ωB97M-V//ωB97X-D3(BJ) predicts that the gas-phase dissociation TaCl3(NEtMe)⁺ → TaCl2(NEtMe)⁺ + Cl (remark: not checked against measurements) has an energy change on dissociation at 0 K of 4.68 eV.

ωB97M-V//ωB97X-D3(BJ) predicts that the gas-phase dissociation Mn(OAc)2⁺ → Mn(OAc) + OAc⁺ (rearranged) (remark: not checked against measurements) has an energy change on dissociation at 0 K of 4.47 eV.

ωB97M-V//ωB97X-D3(BJ) predicts that the gas-phase reaction RuClBr$_2$⁻ → RuClBr + Br⁻ (remark: not checked against measurements) has an energy change on dissociation at 0 K of 2.43 eV.

ωB97M-V//ωB97X-D3(BJ) gives removal of one neutral fluorine atom from TiF$_3$(OH)⁺ in vacuum to leave TiF$_2$(OH)⁺ (remark: not checked against measurements) an energy change on dissociation at 0 K of 2.25 eV.

ωB97M-V//ωB97X-D3(BJ) gives SnH⁺ formation via neutral loss of NH$_2$ from SnH(NH$_2$)⁺ in the gas phase (remark: not checked against measurements) an energy change on dissociation at 0 K of 1.96 eV.

ωB97M-V//ωB97X-D3(BJ) predicts that the gas-phase dissociation ZnEt(NMe2)⁺ → Zn(NMe2) + C2H5⁺ (remark: not checked against measurements; a structure keeps a stray imaginary mode) has an energy change on dissociation at 0 K of 3.71 eV.

ωB97M-V//ωB97X-D3(BJ) predicts that removal of one neutral fluorine atom from CF$_3$CN⁺ in vacuum to leave CF$_2$CN⁺ (parent molecule: trifluoroacetonitrile) (remark: not checked against measurements) has an energy change on dissociation at 0 K of 0.91 eV.

ωB97M-V//ωB97X-D3(BJ) predicts that the unimolecular decomposition of isolated Si(CF$_3$)F⁺ to F and a rearranged Si(CF$_3$)⁺ ion (remark: not checked against measurements) has an energy change on dissociation at 0 K of 3.00 eV.